double perovskite Ba2InNbO6 / hybrid DFT (HSE06) / magnetic moment per atom 0.00 Bohr magnetons per atom
trigonal SrGe2 / r2SCAN+rVV10 / magnetic moment per atom 0.00 Bohr magnetons per atom